Simulation summary

With r²SCAN on r²SCAN+rVV10 geometries, we obtain for a surface O atom (bonded to Si, and to Ga of the adsorbate; accepting an H bond from O; 0.4 Å below the adsorbate-free surface's top heavy atom) beside reacted Ga(NMe2)3 (turned into C6H19GaN3 (with H from the slab, on O)) on SiO2(101) (α-cristobalite, single SiOH: 4.9 nm⁻²) (coverage 0.61 per nm²) (remark: other products may be lower) a Bader charge of O (ground state) of -1.50 e and a Bader charge of O (with the core hole, counting its charge) of -0.85 e. Calculations on an O atom (bonded to H and O, and to Al of the surface) of intact adsorbed H2O2 on bare α-Al2O3 (0001) substrate (coverage 0.73 per nm²) with r²SCAN on r²SCAN+rVV10 geometries yield a Bader charge of O (ground state) of -0.79 e. Calculations on a surface O atom (bonded to H and 2 Hf; accepting an H bond from O, donating an H bond to O; 0.2 Å below the adsorbate-free surface's top heavy atom) beside reacted acetic acid (split into C2H3O2 (on Hf) and H (on O)) on hydroxylated (001) face of monoclinic-phase HfO2 bearing 7.6 bridging OH groups per square nanometer (coverage 0.95 per nm²) with r²SCAN on r²SCAN+rVV10 geometries (remark: other products may be lower) yield a Bader charge of O (ground state) of -1.34 e and a Bader charge of O (with the core hole, counting its charge) of -0.83 e. With r2SCAN, we obtain for Al on Ga's site next to Si on Ga's site in InGaZnO4 (P2/m) (Ga and Zn ordered in rows, charge +1) a Bader charge of O (one atom 1.3 Å from the defect's centre) of -1.52 e, a Bader charge of O (one atom 1.5 Å from the defect's centre) of -1.45 e, a Bader charge of O (mean over 2 atoms 2.5 Å from the defect's centre) of -1.49 e, a Bader charge of O (mean over 2 atoms 2.6 Å from the defect's centre) of -1.44 e, a Bader charge of Zn (mean over 3 atoms 2.8 Å from the defect's centre) of 1.34 e and a Bader charge of Zn (one atom 2.9 Å from the defect's centre) of 1.33 e.